When a surface Zr atom (bonded to 6 O; 1.4 Å below the surface's top heavy atom; one of 9 alike) of clean monoclinic ZrO₂(1̄11) surface is calculated with r2SCAN ΔSCF on r2SCAN+rVV10 geometries (remark: its lab check passed, but had no case like this; its calibration, in a metal, may not carry over; less sure for a transition metal in a compound), the core-level Zr 3d5/2 binding energy (from the vacuum level, calibrated to one measured line) is 186.75 eV.